First-principles data

Formula, Space group, Case, Functional, Remark, Result
B2 IrAl, -, "(110) facet, 14.8-Å-thick slab", PET-OMAD-S (machine-learned potential), -, surface formation energy 2.1 J m⁻²
Bi₃Se₄, "R3̄m, No. 166", "two-dimensional structure, 2-layer stack", PBE+D3, -, work function φ 4.8 eV
CoAgCu2, P4/mmm, "(110) surface, 7.6 Å film", GGA-PBE, -, N(E) within ~0.2 eV of E_F 0.700 states/eV per atom; spin polarisation in the vicinity of the Fermi level -58.24 %; highest spin moment of any atom 1.743 Bohr magnetons
TaWMo2Si8, Cmm2, "(010) surface, 7.9 Å film", GGA-PBE, -, N(E) within ~0.2 eV of E_F 0.448 states/eV per atom
InGa5Sc2N8, P-42m, -, r²SCAN, -, computed largest gap near E_F 2.427 eV; computed energy gap between occupied and unoccupied states 2.427 eV
Li₇Pb₂, "Cmmm, No. 65", "Cd substituting for Pb (next to 13 Li and 1 Pb), 1 out of 8", GGA-PBE, -, N(E) within ~0.4 eV of E_F 0.225 states/eV per atom
Ta₂NbSi₆, "C222, No. 21", "(001) facet, 13.2-Å-thick slab", vdW-DF-C09, doubtful: it includes the strain energy of another functional's geometry, surface formation energy 2.9 J m⁻²
YScAl2N4, Pmm2, -, GGA-PBEsol, -, CBM effective mass 0.34 mₑ
SnGeSeTe, "Amm2, No. 38", -, GGA-PBEsol, -, length of lattice vector a 5.930 angstrom; length of lattice vector b 5.956 angstrom; c-axis lattice parameter 17.92 angstrom; calculated density 6.265 g/cm³; average nearest-neighbor distance ⟨d_NN⟩ 2.806 angstrom; average distance from Te to its 6 nearest neighbors 2.995 angstrom
ordered In₀.₅Ga₀.₅As, "Cm, No. 8", "(010) facet, 10.5-Å-thick slab", DFT-LDA, -, VBM depth below vacuum 5.0 eV
PtCuAl₄, "I422, No. 97", "(100) facet, 12.3-Å-thick slab", SevenNet-0 (machine-learned potential), -, surface formation energy 1.0 J m⁻²
ordered Hf₀.₅Ti₀.₅O₂, "C2/m, No. 12", "(100) facet, 6.1-Å-thick slab", GGA-PBE, -, conduction band minimum below the vacuum level 3.6 eV